Calculated properties

We ran HSE06 on AgZn₂O(BO₃) [Pbca] and found that its E_f is -1.53 eV per atom.
When the (311) surface of Nb12GaGe3 [Fm-3] is calculated with r2SCAN, the surface energy γ is 2.09 J/m².
We ran r2SCAN on FeNi₂Pt [P4/mmm] and found that its magnetic moment per atom is 1.33 μ_B/atom.
We ran r2SCAN+U on Cu₅ZnPt₂O₈ [Immm] and found that its bulk elastic modulus is 170 GPa.
We ran perturbation theory (r2SCAN) on Li₆LaSb₃ [R-3m] (temperature: 900, bands: hse06, carriers: electrons, doping: 19) and found that its ε_∞ (AMSET input) is 11.4.
When RbNbO₃ [P4mm] is calculated with r2SCAN, the d_h is 21.1 pC/N, the lowest principal piezoelectric d coefficient (E ∥ polar axis) is -6.2 pC/N, the max. piezoelectric shear coefficient d_shear is 39.4 pC/N and the k²_max (thickness-shear mode) is 12.6 %.
When the In₁₆O₁₇(112) surface [Cm] is calculated with r2SCAN, the surface energy γ is 0.66 J/m².
We ran PBEsol on MgTi₃N₄ [Pm-3m] and found that its volume per atom is 9.3 Å³/atom.
When the CsAcS₂(10-14) surface [R-3m] is calculated with r2SCAN+rVV10, the E_vac − E_VBM is 4.52 eV.
When TiTa₃ [Fm-3m] is calculated with r2SCAN, the rigidity modulus is 43 GPa and the Young's modulus is 118 GPa.
As measured, Ti2O3 (R-3c) has an electronic permittivity of 27.7 (along c, IR reflectance oscillator fit). We ran r2SCAN+U with independent particles and r2SCAN+U's gap on Ti₂O₃ [Fddd] and found that its polarization-dependent absorption edge shift is 0.38 eV, its high-frequency dielectric constant ε_∞ in the independent-particle approximation is 14.15, its α at λ = 589 nm is 40.62 per μm and its maximum theoretical power conversion efficiency (PCE) of a solar absorber layer 30 nm thick is 7.8 %.
When WSi2 (I4/mmm) is measured, the density is 9.9 g/cm³ (300 K). When WSi₂ [Cccm] is calculated with r2SCAN, the mass per unit volume is 9.93 g cm⁻³, the cohesive energy of the solid is 6.04 eV per atom and the N(E_F) is 0.032 per eV per atom.
When AgIrS₂ [R-3m] is calculated with evGW0 from r2SCAN, the minimum direct band gap (evGW0) is 1.93 eV.
In experiments on SiC (P63mc), the band gap is 2.86 eV (8H, indirect, exciton gap). When 8H-SiC [P6₃mc] is calculated with DD-RSH-CAM, the theoretical band gap is 2.89 eV.
When sulvanite-type Cu₃VTe₄ is calculated with r2SCAN, the volume per atom is 25.8 Å³/atom.
We ran r2SCAN+rVV10 on Cs₂HgGe₄Te₈ [I-42m] and found that its E_f is -0.31 eV per atom.